DFT results

| crystal | case | functional | remark | result |
|---|---|---|---|---|
| GaEt3 adsorbed on bare amorphous InGaZnO4 | coverage 0.86 per nm², intact | RPBE-D3//r²SCAN+rVV10 | not checked against measurements; partly dissociated, with a bond stretched by over 18%; one small patch, and a learned potential made the glass; at best metastable, as a reacted form is lower in r2SCAN+rVV10 | energy of adsorption, negative when adsorption is favorable -1.61 eV |
| SiH3I adsorbed on C49 TiSi2(021) with Si termination (a < c < b setting) | - | r²SCAN+rVV10//rev-vdW-DF2 | the same calculation in rev-vdW-DF2 missed its lab check; some starts fell apart, so it may be short-lived | Ead (negative = bound) -0.37 eV; ΔE_form with SiH4, HI and H2 gases as the energy reference -1.06 eV |
| amorphous SiO2 with 2.1 OSiMe3 and 2.1 OH per nm², with adsorbed HfF4 | coverage 0.69 per nm², intact | HSE06-D3//r²SCAN+rVV10 | not checked against measurements; distant slab atoms move, so it may depend on the cell's size; one small patch, and a learned potential made the glass; the surface is metastable, as it has a lower form | energy of adsorption, negative when adsorption is favorable -1.38 eV |
| SiH2(NHtBu)2 adsorbed on bare Ge(100), with buckled dimers (p(2×2)) | coverage 0.39 per nm², intact | RPBE-D3//r²SCAN+rVV10 | the same calculation in r2SCAN+rVV10 missed its lab check | energy of adsorption, negative when adsorption is favorable -0.88 eV |
| nitrogen adatom on the bare monoclinic HfO2 (-111) facet | coverage 0.76 per nm² | HSE06-D3//r²SCAN+rVV10 | not checked against measurements; a bond of the surface opens | energy of adsorption, negative when adsorption is favorable -2.05 eV; E_ads (vs. ½ N2) 2.86 eV |
| atomic S on the H-terminated Si(111) surface, with every outermost Si atom capped by one H | coverage 0.87 per nm² | RPBE-D3//r²SCAN+rVV10 | not checked against measurements; at best metastable, as a reacted form is lower in r2SCAN+rVV10; a bond of the surface opens | energy of adsorption, negative when adsorption is favorable -2.80 eV |
| atomic Cl adsorbed on amorphous Al2O3 with 7.2 F per nm² | coverage 0.90 per nm² | r²SCAN+rVV10 | not checked against measurements; one small patch, and a learned potential made the glass; the surface is metastable, as it has a lower form; a bond of the surface opens | energy of adsorption, negative when adsorption is favorable -0.92 eV; E_ads (vs. ½ Cl2) 0.39 eV |
| MeSO3H adsorbed on amorphous Si3N4 with 4.3 NH2 and 4.3 NH per nm² | coverage 0.86 per nm², intact | ωB97M-V//r²SCAN+rVV10 | not checked against measurements; one small patch, and a learned potential made the glass; the surface is metastable, as it has a lower form; at best metastable, as a reacted form is lower in r2SCAN+rVV10 | energy of adsorption, negative when adsorption is favorable -0.72 eV |
| EtI adsorbed on bare Mo(110) | coverage 0.89 per nm², intact | rev-vdW-DF2 | the same calculation in r2SCAN+rVV10 missed its lab check; at best metastable, as a reacted form is lower in r2SCAN+rVV10 | energy of adsorption, negative when adsorption is favorable -1.41 eV |
| Hacac adsorbed on Ru(0001) | Hacac: acetylacetone (enol) | rev-vdW-DF2 | this method missed its lab check | Ead (negative = bound) -1.78 eV; ΔE_form with CH4, H2O and H2 gases as the energy reference 3.52 eV |
| SF6 adsorbed on a bare CoSi2(111) slab with a Si-Co-Si surface trilayer | coverage 0.91 per nm², intact | vdW-DF2 | not checked against measurements; at best metastable, as a reacted form is lower in r2SCAN+rVV10 | energy of adsorption, negative when adsorption is favorable -0.22 eV |
| Cl adatom on OH/H-terminated GaN(10-10) (one OH per top Ga, one H per top N) | coverage 1.01 per nm² | ωB97M-V//r²SCAN+rVV10 | not checked against measurements | energy of adsorption, negative when adsorption is favorable -0.62 eV; E_ads (vs. ½ Cl2) 0.64 eV |
| acetylacetone (enol) adsorbed on bare α-MoO3(010) | coverage 0.77 per nm², intact | rev-vdW-DF2//r²SCAN+rVV10 | - | energy of adsorption, negative when adsorption is favorable -0.33 eV |
| EtOH adsorbed on a free monolayer of h-BN | coverage 0.74 per nm², intact | rev-vdW-DF2//r²SCAN+rVV10 | not checked against measurements | energy of adsorption, negative when adsorption is favorable -0.26 eV |
| SiHCl3 on the Si-terminated (111) surface of NiSi2 | - | RPBE//rev-vdW-DF2 | the same calculation in rev-vdW-DF2 missed its lab check | Ead (negative = bound) 0.23 eV; ΔE_form with HCl, SiH4 and H2 gases as the energy reference -1.91 eV |
| ZrCl4 adsorbed on TiN(111) whose next N layer is made up entirely of O, with one H per three O, attached to O | coverage 1.08 per nm², intact | vdW-DF2 | not checked against measurements; an idealized termination | energy of adsorption, negative when adsorption is favorable -0.93 eV |
| PF3 on Rh(111) with 2.0 preadsorbed CN per nm² | 1.01 nm² cell | r²SCAN+rVV10//rev-vdW-DF2 | the same calculation in rev-vdW-DF2 missed its lab check on clean surfaces; the slab's lower magnetic state isn't used | Ead (negative = bound) -2.26 eV; ΔE_ads relative to the clean surface (positive = weaker adsorption) 0.02 eV |
| HfCp(NMe2)3 adsorbed on bare Pt(111) | coverage 0.94 per nm², intact | r²SCAN+rVV10 | this method missed its lab check | energy of adsorption, negative when adsorption is favorable -3.34 eV |
| SiMeCl3 adsorbed on a free monolayer of MoS2 | coverage 0.72 per nm², intact | rev-vdW-DF2//r²SCAN+rVV10 | not checked against measurements | energy of adsorption, negative when adsorption is favorable -0.37 eV |
| CH3NH2 adsorbed on the Co(0001) surface | - | RPBE//rev-vdW-DF2 | the same calculation in rev-vdW-DF2 missed its lab check | Ead (negative = bound) -0.39 eV; ΔE_form with CH4, NH3 and H2 gases as the energy reference 0.77 eV |
| Hacac adsorbed on Si-terminated MnP-type RhSi(011) (axes b < a < c) | Hacac: acetylacetone (enol) | rev-vdW-DF2 | this method missed its lab check | Ead (negative = bound) -1.43 eV; ΔE_form with CH4, H2O and H2 gases as the energy reference 3.87 eV |
| SiF4 adsorbed on single-layer WSe2 without a substrate | coverage 0.66 per nm², intact | HSE06-D3//r²SCAN+rVV10 | not checked against measurements | energy of adsorption, negative when adsorption is favorable -0.34 eV |
| MoCl5 on Cl-terminated Si0.5Ge0.5(100)-(2×1), with one Cl per dimer atom | coverage 0.82 per nm², intact | RPBE-D3//r²SCAN+rVV10 | not checked against measurements; one random arrangement of the alloy | energy of adsorption, negative when adsorption is favorable -0.32 eV |
| NF3 adsorbed on hydroxylated monoclinic ZrO2(-111) with 4.5 × 10¹⁴ bridging OH per cm² | coverage 0.75 per nm², intact | HSE06-D3//r²SCAN+rVV10 | not checked against measurements; at best metastable, as a reacted form is lower in r2SCAN+rVV10 | energy of adsorption, negative when adsorption is favorable -0.37 eV |
| SiBrCl3 on the Si-terminated (110) surface of Mo3Si | - | r²SCAN+rVV10//rev-vdW-DF2 | the same calculation in rev-vdW-DF2 missed its lab check; an adsorbed state has a lower form, perhaps behind a barrier | Ead (negative = bound) -0.55 eV; formation energy (gas-phase reference states: HCl, SiH4, HBr, H2) -3.81 eV |
| Zr(NEtMe)4 adsorbed on bare bixbyite Y2O3(111) | coverage 0.52 per nm², intact | r²SCAN+rVV10 | not checked against measurements | energy of adsorption, negative when adsorption is favorable -3.36 eV |
| CF2 on unpassivated RuAl(110) | coverage 1.00 per nm², intact | vdW-DF2 | the same calculation in r2SCAN+rVV10 missed its lab check; at best metastable, as a reacted form is lower in r2SCAN+rVV10 | energy of adsorption, negative when adsorption is favorable -2.28 eV |